First-principles data

The recoil ejection of SiF from the surface of F-substituted Cl:Si(100)-(2×1) (5.1 F/nm² replacing Cl, originally one Cl per dimer atom) (one run with SiF recoiling as a unit at an initial 8.482 eV along the outward normal, bound to the surface by 3 Si–Si bonds, its Si starting 1.93 Å below the uppermost atom, 1.18 nm² supercell at 0 K) was studied in r²SCAN molecular dynamics, where its attractive force drawing SiF back to the surface after 9 fs equals 3.50 eV/Å, its attractive force drawing SiF back to the surface after 18.85 fs equals 4.64 eV/Å, its attractive force drawing SiF back to the surface after 30.7 fs equals 2.30 eV/Å, its attractive force drawing SiF back to the surface after 45.44 fs equals 1.09 eV/Å, its attractive force drawing SiF back to the surface after 61.2 fs equals 1.11 eV/Å and its attractive force drawing SiF back to the surface after 80.99 fs equals 0.93 eV/Å.